DFT results

crystal & space group & system & method & remark & result \\
\hline
initially clean Si(100)-p(2×2) buckled-dimer surface with F at a coverage of 13.5 × 10¹⁴ cm⁻² & - & one impact of a neutral 75 eV Ar atom, perpendicular incidence, impact site 0.1 Å from the centre of the largest hollow among the top atoms, path missing F (0.5 Å below the top) by 1.44 Å and Si (3.5 Å below the top) by 0.89 Å, slab temperature 0 K, depth origin at the host's highest atom, increasing downward & r2SCAN molecular dynamics & one trajectory, not a mean & kinetic energy of the impinging particle at a simulation time of 0.7 fs 75.03 eV; kinetic energy of the impinging particle at a simulation time of 4.1 fs 75.00 eV; kinetic energy of the impinging particle at a simulation time of 7.5 fs 74.77 eV; kinetic energy of the impinging particle at a simulation time of 10.9 fs 73.68 eV; kinetic energy of the impinging particle at a simulation time of 14.4 fs 70.14 eV; kinetic energy of the impinging particle at a simulation time of 17.9 fs 66.22 eV \\
InP (indium phosphide) & - & point defect Ta$_{In}$, N↑ − N↓ equivalent to 0 μB at q = +2 and 1 μB at q = +1 & HISS & such barriers missed their lab check, and real ones can be far lower & Marcus barrier for conduction-band electron capture by the +2 charge state 1.28 eV; height of the crossing point above the initial-state minimum in the configuration coordinate diagram, hole capture at q = +1 0.21 eV; Marcus barrier for valence-band hole capture by the +1 charge state 0.20 eV \\
AlN (aluminum nitride) & - & (Be$_{Al}$ + Li$_{Al}$) complex, charge -1, spin 1, about C1 symmetry, nucleus: Al with 4 N at 1.88 to 1.89 Å, 1.89 Å from the atom with the most spin & r2SCAN on HSE06 geometries & - & ²⁷Al quadrupolar coupling constant -2.64 MHz; site spin magnetisation (Voronoi-cell integration) -0.001 electrons \\
monoclinic HfO$_2$ & P2$_1$/c & (S$_{O}$ + Li$_{i}$) complex, defect charge +1, O site with CN = 3, host d(O–Hf) = 2.04–2.14 Å & r2SCAN & - & Bader charge of one O atom 3.9 Å from the defect center (lower value of the 2 types at that distance) -1.36 e; Bader charge on a single O atom at 3.9 Å from the defect centre, the higher of 2 distinct values there -1.28 e; Bader partial charge q on one oxygen atom lying 4.0 Å from the defect center -1.33 e; Bader partial charge q on one hafnium atom lying 4.1 Å from the defect center 2.64 e \\